At the DFT-r2SCAN level, a complex of one oxygen vacancy and 2 hydrogen atoms near the interface of HfO2 on Si(001) (2.7 Å into amorphous HfO2 from interface 1, the upper Si(001) face against HfO2) (remark: one site in one model; one charge is only metastable; the same calculation in HSE06 missed its lab check) shows a transition level above valence band of Si (+2/+1) of 1.77 eV and a transition level above valence band of Si (+1/0) of -0.52 eV.

At the TASK level, S on Si's site near the interface of SiO2 on Si(001) (model 3) (located in Si, interface 1 at a distance of 3.7 Å) (remark: one site in one model; the same calculation in HSE06 missed its lab check) shows a transition level above valence band of Si (+1/0) of 0.57 eV.

At the HISS level, an O vacancy near the interface of HfO2/SiO2 on Si(001) (0.1 Å into the amorphous HfO2 from interface 3, the second interface of SiO2 with HfO2, at a site bonded to 2 Hf + 1 Si) (remark: one site in one model; a lower structure may be missing; the same calculation in HSE06 missed its lab check) shows a transition level above valence band of Si (+2/0) of 0.24 eV.

According to HISS, the H-decorated O vacancy close to the interface of Si4O5N2 on Si(001) (1.5 Å into the a-Si4O5N2 from interface 1) (remark: one site in one model; a metastable level in HSE06; the passivant doesn't stay bonded at the defect; its rebonding leaves an atom further out short of a bond; the same calculation in HSE06 missed its lab check) has a transition level above valence band of Si (0/-1) of 0.23 eV.